First-principles data

When Pt adatom on a free-standing 1H-MoSe2 monolayer with a V_Se2 column vacancy (top and bottom Se of the same column missing) is calculated with RPBE on r2SCAN+rVV10 geometries (remark: the same calculation in r2SCAN+rVV10 missed its lab check; the top is a crossing of two electronic states), the transition-state energy relative to the isolated atom, for passage through the sheet is -2.65 eV and the transition-state energy for passing through the sheet, relative to an adatom on the pristine sheet is -0.61 eV.
When B substituting for Ga at the (110) antiphase boundary in gallium arsenide GaAs (F-43m) (slid along the fault plane from the ideal geometry, net charge 0, vs. the equivalent bulk site) is calculated with HSE06 on r2SCAN geometries (VASP) (remark: not checked against measurements; the reference site may not be converged), the segregation energy at a site with 1 gallium and 3 arsenic neighbours, 0.9 Å from the fault centre is -0.250 eV and the segregation energy at a site with 4 arsenic neighbours, 3.0 Å from the fault centre is 0.090 eV.
When the [WO2(C2H4NO2)(OH)(H2O)] species in an aqueous medium (distorted octahedral, singlet, ligand bound by 1 amine N and 1 carboxyl O; ligand, in any protonation state: glycinate) is calculated with ωB97M-V/SMD//B3LYP-D4 with no outer waters, the W–O(carboxyl) Wiberg bond index is 0.53, the Wiberg bond order of the W–N(amine) bond is 0.29, the minimum Wiberg index of the W=O bonds is 1.64, the W–O(oxo) Wiberg bond order (max.) is 1.71, the W–hydroxido Wiberg BO is 0.82 and the W–OH2 Wiberg bond index is 0.20.
We ran GGA-PBEsol on La-doped tetragonal (P42/nmc) ZrO2 with La on 18.8% of cation sites and compensating vacancies on 4.69% of O sites (σ = 0, single SQS configuration, Zr26La6O61) (remark: not checked against measurements; the tetragonal cell is distorted, and is tetragonal only on average; nearer to cubic than to tetragonal) and found that its shortest axis of the pseudocubic unit cell is 5.183 Å, its intermediate pseudo-cubic cell parameter is 5.193 Å and its maximum pseudocubic lattice parameter is 5.213 Å.
When the reaction [C5H15N2Si]* + Ru(tmm)(CO)3 → [C5H15N2Si]Ru(tmm)(CO)2* + CO (Ru(tmm)(CO)3 = tricarbonyl(trimethylenemethane)ruthenium) at a full inhibitor layer of tris(dimethylamino)(methyl)silane (bound by SiMe(NMe2)3 + H* → SiC5H15N2* + C2H7N; 1.4 per nm²) on amorphous SiO2 with 4.1 OH per nm² (1.45 nm² cell, gas at 10 Pa) is calculated with transition-state theory on ωB97M-V//r2SCAN+rVV10 (remark: not checked against measurements; an unconfirmed saddle; one patch of a glass that a learned potential made; the slab has a lower form; with estimated vibrations), the log10 of the net rate per site in s⁻¹ at 150 °C, for this reaction in the absence of competing ones is -16.9, the log10 of the net rate per site in s⁻¹ at 250 °C, for this reaction in the absence of competing ones is -14.0 and the log10 of the net rate per site in s⁻¹ at 350 °C, for this reaction in the absence of competing ones is -12.0.
We ran PBE0-D3(BJ) on gaseous [Ba(NMe2)2]2 and found that its electric dipole moment is 7.21 D, its HOMO level is -4.04 eV, its theoretical E_LUMO − E_HOMO is 3.04 eV, its zero-point energy (ZPE) is 834.7 kJ mol⁻¹, its absolute entropy at 298 K (standard state) is 695 J/(mol K) and its strongest IR band position (harmonic) is 2914 cm-1.
We ran LAK on r2SCAN geometries on an O atom (bonded to 3 In and 1 Ga at 1.90 to 2.36 Å) in amorphous indium-gallium oxide (1:1 In:Ga) (non-defective cell, melt-quench realization 1) (remark: such values missed their lab check; a learned potential made the glass) and found that its ¹⁷O quadrupolar coupling constant C_Q is -3.03 MHz.
When gaseous GaMe3(PMe3) (name: trimethyl(trimethylphosphine)gallium) is calculated with binary-encounter-Bethe (BEB) theory on Hartree-Fock orbitals with an ωB97M-V threshold (remark: not checked against measurements), the total electron-impact ionization cross section at 70 eV is 24.6 Å², the total electron-impact ionization cross section at 100 eV is 23.8 Å², the total electron-impact ionization cross section at 200 eV is 18.7 Å², the total electron-impact ionization cross section at 500 eV is 11.0 Å² and the total electron-impact ionization cross section at 1000 eV is 6.73 Å².
When O-deficient orthorhombic Pca2_1 HfO2 with uncompensated vacancies on 1.56% of the O sites ((001) film at -2% biaxial strain, Hf32O63 cell, uniform polarization reversal through the tetragonal structure) is calculated with GGA-PBEsol (remark: the same calculation in r2SCAN+rVV10 missed its lab check; real films switch at far lower fields), the intrinsic E_c from the steepest slope of the path (forward) is 18.8 MV/cm and the E_c (intrinsic, max. path slope, backward) is 18.5 MV/cm.
We ran RPBE//rev-vdW-DF2 on Rh(cyclo[CH2CH2CHCHCH2CHCHCH])(EtCp) adsorbed on Rh(111) (remark: the same calculation in rev-vdW-DF2 missed its lab check) and found that its formation energy relative to Rh(s), CH4(g) and H2(g) is 17.85 eV.
We ran HSE06 on r2SCAN geometries on an In atom (neighbours O at 2.07, 2.07, 2.12, 2.18 and 2.34 Å; nearest metal In at 3.08 Å; 3.35 Å from the defect) at interstitial H (charge +1; as a hydroxyl; nearest metals Ga at 2.3 Å, In at 2.6 Å, In at 2.8 Å, In at 3.0 Å and In at 3.0 Å) in amorphous indium-gallium oxide (3:1 In:Ga) (remark: such values missed their lab check, which had only other elements; a learned potential made the glass) and found that its ¹¹⁵In NQCC (C_Q) is -186 MHz and its electric-field-gradient (EFG) asymmetry η is 0.54.
We ran LAK on r2SCAN geometries on an O atom (bonded to 2 In and 2 Ga at 1.83 to 2.24 Å) in amorphous indium-gallium oxide (1:2 In:Ga) (non-defective cell, melt-quench realization 2) (remark: such values missed their lab check; a learned potential made the glass) and found that its ¹⁷O quadrupolar coupling constant C_Q is -2.41 MHz.
We ran r²SCAN on an O atom (bonded to 2 In and 1 Zn; 2.85 Å from the defect) at an O vacancy holding one H (charge -1; as H on metal; the missing O was bonded to 1 In, 1 Ga and 1 Zn; nearest metals Ga at 1.6 Å, In at 2.2 Å, Zn at 2.9 Å, In at 3.3 Å and In at 3.5 Å) in amorphous In-Ga-Zn-O (In:Ga:Zn = 5:1:6) (remark: such values missed their lab check; a learned potential made the glass; it may ionize in a larger cell; metals trap two of the electrons, and in HSE06 such forms are almost never as stable as charge +1) and found that its ¹⁷O quadrupolar coupling constant C_Q is 3.90 MHz and its electric-field-gradient (EFG) asymmetry η is 0.47.
We ran r2SCAN (VASP) on P_Ge at the ESF on the (111) plane in Ge (Fd-3m) (net charge +1 e) and found that its Bader charge of P at the site nearest the fault plane is -0.6 e, its distance from P on the site closest to the fault plane to its nearest Ge neighbor is 2.427 Å, its off-center displacement of P at the site closest to the fault plane is 0.00 Å, its Q_Bader(P), far from the fault is -0.6 e, its minimum P–Ge distance far from the fault plane is 2.431 Å and its distance of the P atom from its ideal site in the bulk-like region far from the fault is 0.00 Å.
When the gas-phase reaction Pt(tfac)2 → Pt(tfac) + tfac (tfac: trifluoroacetylacetonato) is calculated with PBE0-D3(BJ) (remark: not checked against measurements), the reaction enthalpy for bond cleavage at 298 K is 464.9 kJ mol⁻¹ and the reaction entropy at 298 K and 1 bar is 244 J/(mol K).
When a C atom (bonded to 3 H and Si; one of 3 alike) of intact adsorbed SiMe3(OMe) on clean Cu(111) (areal coverage of 1.14 per square nanometer) is calculated with RPBE ΔSCF on r2SCAN+rVV10 geometries (remark: its lab check passed, but had no case like this; the hole is probably overscreened in this small cell), the C 1s BE (vs. E_F, one-point calibration to experiment) is 284.10 eV.
We ran r2SCAN+rVV10 on the reaction HfCp2Me2 → Hf(C5H5)2Me* + Me* (HfCp2Me2 = bis(cyclopentadienyl)dimethylhafnium) at a full inhibitor layer of pyridine (bound by pyridine → C5H4N* + ½ H2; 4.7 per nm²), less one molecule per cell, on bare W(110) (1.48 nm² cell) (remark: not checked against measurements; a product has no bond to the surface, and might desorb) and found that its reaction energy from the separated reactants to the adsorbed products is 0.06 eV.
When an isolated system of one neutral boron atom and one neutral mercury atom (pair energy minus the sum of the isolated-atom energies, lowest state found) is calculated with scalar-relativistic r2SCAN (remark: not checked against measurements), the interaction potential at an internuclear distance of 1.1 Å is 31.94 eV, the interaction potential at an internuclear distance of 1.2 Å is 20.31 eV, the interaction potential at an internuclear distance of 1.3 Å is 12.83 eV, the interaction potential at an internuclear distance of 1.4 Å is 7.944 eV, the interaction potential at an internuclear distance of 1.5 Å is 4.747 eV and the interaction potential at an internuclear distance of 1.6 Å is 2.666 eV.
We ran RPBE//rev-vdW-DF2 on the elementary step SiClF2* → SiClF* + F* at the Ni/Si-terminated (111) surface of NiSi (remark: not checked against measurements) and found that its reaction energy E_rxn, non-interacting separate adsorbates is -0.32 eV.
We ran DD-PBE0 on N on O's site in amorphous Ga-Zn oxide (Ga:Zn = 1:1) (at an O site originally bonded to Ga at 1.83 Å, Ga at 1.88 Å, Zn at 1.99 Å) (remark: a learned potential made the glass; not checked against measurements, and a related check on crystals missed; one site in one model) and found that its (+1/−1) transition level below the conduction band is 1.83 eV and its (+1/−1) transition level above the valence band is 2.40 eV.
We ran r2SCAN+rVV10 on rescaled rev-vdW-DF2 geometries on I in place of one Nb atom 0.7 Å below the Si-terminated NbSi2(10-12) surface (I relaxes off the site) (remark: the same calculation in rev-vdW-DF2 missed its lab check on pure metals; a host atom moved far off its site) and found that its I-for-Nb substitutional energy with μ(I) = E(HI, gas) − ½E(H2, gas) and μ(Nb) = E(solid Nb) per atom is 0.49 eV.
When the reaction CCHCHCHCCC* → CCCHCHCCC* + H* on Mo(110) is calculated with optB88-vdW//rev-vdW-DF2 (remark: the same calculation in rev-vdW-DF2 missed its lab check; the barrier may be far too high, as the path may not begin at the reactant's lowest pose), the activation energy from the adsorbed reactant is 0.57 eV.
When the gas-phase dissociative ionization e⁻ + InMe(OH2) → InMe⁺ + H2O + 2 e⁻ is calculated with ωB97M-V//ωB97X-D3(BJ) (remark: not checked against measurements), the thermochemical threshold at 0 K is 7.64 eV.
When NiO/Ni(111) is calculated with rev-vdW-DF2, the ZPE change on adsorption is 0.04 eV, the net Bader charge of the adsorbate is -0.58 e, the adsorption-induced work function change at a coverage of one adsorbate per 0.85 nm² is -0.35 eV and the wavenumber of the stiffest harmonic adsorbate mode is 417 cm-1.
When gaseous WCl4Br⁻ (triplet, anion of: bromotetrachlorotungsten) is calculated with PBE0-D3(BJ)//ωB97X-D3(BJ) (remark: the singlet is spin-contaminated, so the true gap is probably about twice this), the electronic energy difference (singlet minus triplet) is 0.34 eV.
When a substitutional fluorine impurity (F_O) in an amorphous oxide of In and Zn in the atomic ratio 2:1 (O site whose first shell was In at 2.10, 2.18, 2.26 and 2.26 Å, electron chemical potential at the CBM, atomic chemical potentials set by ½F2 and ½O2) is calculated with HISS (remark: a learned potential made the glass; not checked against measurements; one site in one model), the energy required to form the defect in charge state +1 is -1.25 eV.
We ran optB88-vdW//r2SCAN+rVV10 on the reaction O-H* + Hf(NMe2)4 → O-Hf(NMe2)3* + HNMe2 (Hf(NMe2)4 = tetrakis(dimethylamido)hafnium) at a full inhibitor layer of ethanol (bound by EtOH + OH* → C2H5O* + H2O; 5.4 per nm²), less one molecule per cell, on a-Al2O3 (7.2 OH/nm²) (surface cell area 1.11 nm²) (remark: not checked against measurements; one patch of a glass that a learned potential made; the slab has a lower form) and found that its reaction energy from the separated reactants to the adsorbed products is -0.62 eV and its reaction energy from the separated reactants to the separated products is -0.02 eV.
We ran transition-state theory on r2SCAN+rVV10 on the reaction Si-N + HBr → Si-Br + H-N of one molecule with one Si-N bond in hydrogenated amorphous silicon carbonitride (a-SiCN:H, 39 at.% H, Si36N22C28H54 cell) (a single 1.77 Å bond taken as typical, Si under attack has 1 Si–N and 3 Si–C bonds, leaving N bridges 3 Si with angles of 113° and 119° to the attacked bond) (remark: not checked against measurements; the glass is a bond-switching model; may be several orders of magnitude too high; the highest of 2 saddles; rough, as the saddle's unstable mode wasn't resolved; no tunnelling or back reaction) and found that its log10(r/s⁻¹) for the per-bond rate r at 25 °C and an equilibrium gas pressure of 1 bar is -14.5.
When an O atom (bonded to 1 Ga and 2 Zn; 3.64 Å from the defect) at interstitial H (charge +1; as a hydroxyl; nearest metals Ga at 2.4 Å, Zn at 2.5 Å, Zn at 2.6 Å, Ga at 2.8 Å and Zn at 3.1 Å) in amorphous gallium-zinc oxide (1:2 Ga:Zn) is calculated with LAK on r2SCAN geometries (remark: such values missed their lab check; a learned potential made the glass), the ¹⁷O quadrupolar coupling constant C_Q is 4.19 MHz.
We ran optB86b-vdW on parallel-stacked bilayer PtSe2 in the AbC BcA configuration (sites labeled bottom to top, uppercase for anions and lowercase for cations) (remark: not checked against measurements) and found that its rigid-layer shear (C) mode frequency is 11.5 cm-1 and its interlayer breathing mode frequency in the rigid-layer approximation is 26.3 cm-1.
When the removal of one surface atom as ZrCl4(g) on initially bare ZrO2(-111) (monoclinic phase), 6.8 O/nm² exchanged, 2 Cl in for every O out (1.33 nm² supercell) is calculated with RPBE//r2SCAN+rVV10 (remark: not checked against measurements; a rebuilt layer, which a real surface needn't reach; an upper bound), the removal energy at the easiest site found, with any ligands taken from the surface is -0.34 eV.
We ran ωB97M-V//ωB97X-D3(BJ) on gaseous GaMe(CF3) (name: methyl(trifluoromethyl)gallium) and found that its root-mean-square orbital radius r_rms of the electron removed by vertical ionization is 1.8 Å.